DFT results

With PW91, we obtain for Ga₂AlSb₃ (I-4m2, no. 119) a volume of 30 Å³ per atom.

With DFT-PBE, we obtain for cotunnite PbF₂ (remark: doubtful) an electron band mass of 0.94 m₀.

With PBE+U, we obtain for Cu₂InGaO₄ (P-3m1, no. 164) a computed smallest valence-to-conduction band gap at the same k-point of 1.686 eV.

Calculations on GeGa2S4 (R-3m) with DFT (LDA) yield a density of states N(E) averaged over approximately EF ± 0.2 eV of 0.152 states/eV per atom.

Calculations on SnSiO4 (Cmmm) (at 2 GPa) with DFT-PBE yield a distance from Sn to its farthest first-shell neighbor of 2.093 Å and a volume change of -0.890 %.

With GLLB-SC, we obtain for Cu3NbSe2S2 (Cmm2) (-0.5% biaxial strain in the (001) plane) a hole effective mass (harmonic mean over directions) of 0.655 m₀.

With SevenNet-0+D3(BJ) (machine-learned potential), we obtain for MgHf₂O₅ (Cmcm, no. 63) (remark: without LO-TO splitting) a top zone-centre optical mode of 699 cm^-1.

With DFT-PBE, we obtain for Li2TaNbO6 (R3) (+0.75% biaxial strain in the (11-20) plane) a hole effective mass (harmonic mean over directions) of 2.018 m₀.

With SevenNet-l3i5 (machine-learned potential), we obtain for Mg2Cd2S3Se (P3m1) a volume of 26 Å³ per atom.

Calculations on BaBPF₁₀ (P-62m, no. 189) with PBE0@PBE yield a computed Eg of 10.4 eV.

With rVV10, we obtain for Ga2TeSe (R3m) a G_Hill of 16.68 GPa, an E_Hill of 41.96 GPa, a c11 of 74.36 GPa, a c12 of 20.13 GPa and a c13 of 13.25 GPa.

Calculations on PbGe₂C₃ (P3m1, no. 156) with DFT-PBEsol yield a hole effective mass (harmonic mean over directions) of 0.253 m₀, a G_Hill of 104.2 GPa, an E_Hill of 252.5 GPa, a c11 of 297.6 GPa and a c12 of 71.82 GPa.